Q: What does r²SCAN+rVV10 give for Ni8PbBi (Cm, monoclinic)?
A: The computed band gap E_g is 0.00 eV.

Q: What does r²SCAN give for γ-Li2CuZrO4?
A: The maximum local magnetic moment is 0.65 Bohr magnetons, the saturation magnetization is 0.00 T and the ferromagnetic stabilization energy relative to the lowest competing magnetic order is -1 meV per magnetic atom.

Q: What does HSE06+D3 give for NaAuTe (P6_3/mmc, hexagonal)?
A: The computed band gap E_g is 0.00 eV.

Task: estimate the r²SCAN+D4 result for monoclinic NO2 (P2_1/c, monoclinic).
Answer: magnetic moment 0.00 μ_B/atom

Q: What does r²SCAN give for KHgAs (P6_3/mmc, hexagonal)?
A: The magnetic moment is 0.00 μ_B/atom.

As measured, B3O3F3 (phase not stated) has a formation enthalpy of -2454 kJ/mol (298.15 K, solution calorimetry).
Task: estimate the r²SCAN+D4 result for BOF (Pca21).
Answer: E_form -2.77 eV/atom

Task: estimate the GGA-PBE result for PdSeO3 (P2_1/m, monoclinic).
Answer: density 4.57 g/cm^3, energy above the lowest-energy combination of other phases -9 meV/atom and cohesive energy per atom 3.76 eV/atom

Q: What does GGA-PBE give for Ta3ReOs2Si3 (Ima2, orthorhombic)?
A: The volume per atom is 15.0 Å^3/atom.

Task: estimate the r²SCAN result for MoNiSi (Cmcm, orthorhombic).
Answer: density 8.33 g/cm^3, energy above the lowest-energy combination of other phases -61 meV/atom, cohesive energy per atom 5.50 eV/atom and electronic DOS g(E_F) 0.52 per eV per atom

Q: What does r²SCAN+rVV10 give for Na4O(OH)2 (C2/m, monoclinic)?
A: The volume per atom is 12.9 Å^3/atom.

Experimentally, KN3 (I4/mcm) has a static permittivity of 6.9.
Task: estimate the r²SCAN result for KN3 (C2/m).
Answer: static k value 5.8

Task: estimate the r²SCAN result for GaPN2 (I-42d, tetragonal).
Answer: magnetic moment 0.00 μ_B/atom

Task: estimate the GGA-PBE result for RbTaF6 (P312, trigonal).
Answer: magnetic moment 0.00 μ_B/atom

Task: estimate the r²SCAN result for Fe5Be2P (I4/mcm, tetragonal).
Answer: E_form -0.21 eV/atom

Task: estimate the r²SCAN+rVV10 result for CrThF6 (P2/c).
Answer: E_form -3.77 eV/atom

Q: What does DFT (HSE06) give for KCrSe (P4/nmm, tetragonal) (start: HSE06)?
A: The bandgap of the HSE06 calculation used as input to G0W0 is 0.44 eV.

Q: What does r²SCAN give for Pb3ZrTi2O9 (Pmm2, orthorhombic)?
A: The volume per atom is 13.6 Å^3/atom.

Q: What does r²SCAN give for BiTaO4 (C2/c)?
A: The magnetic moment is 0.00 μ_B/atom.

Task: estimate the r²SCAN result for AgMnF5 (C2/c) (remark: the magnetic order is undecided).
Answer: magnetic moment 0.00 μ_B/atom

Q: What does r²SCAN give for SrFe2Si2 (I4/mmm, tetragonal)?
A: The magnetic moment is 0.00 μ_B/atom.

Q: What does GGA-PBE give for NaCeTi2O6 (Pmc21)?
A: The maximum local magnetic moment is 0.69 Bohr magnetons, the saturation magnetization is 0.00 T, the absolute DOS spin polarization at E_F is 0.0 % and the ferromagnetic stabilization energy relative to the lowest competing magnetic order is -4 meV per magnetic atom.

Task: estimate the r²SCAN+U result for Na3Cr2Ti3O10 (P2/m, monoclinic).
Answer: density 4.00 g/cm^3 and energy above the lowest-energy combination of other phases 29 meV/atom

Task: estimate the r²SCAN+U result for MnFeF4 (I4_1md, tetragonal).
Answer: maximum altermagnetic spin splitting 0.31 eV, avg. altermagnetic splitting ΔE_avg 0.064 eV and altermagnetic (AM) stabilisation energy ΔE = min(E_non-AM) − min(E_AM) 7.3 meV per magnetic atom

Q: What does r²SCAN+rVV10 give for La8(CN2)11I2 (C2/m, monoclinic)?
A: The G is 33 GPa and the E-modulus is 86 GPa.